Computed values

When Al2TiScO6 (space group #146) is calculated with LAK (remark: doubtful: it includes the strain energy of another functional's geometry), the ΔH_mix relative to ScAlO3 (R3c) and TiAlO3 (R3c) is 19.83 meV/atom.